Computed values

Calculations on a vacant O site near the interface of (001)-oriented monoclinic ZrO₂ on amorphous SiO₂ (5.9 Å into monoclinic ZrO₂ from interface 1, site bonded to 3 Zr) with DFT-r2SCAN (remark: one site in one model; the same calculation in HSE06 missed its lab check) yield an E_t − E_V (+2/+1, m-ZrO₂) of 2.82 eV and an E_t − E_V (+1/0, m-ZrO₂) of 3.35 eV.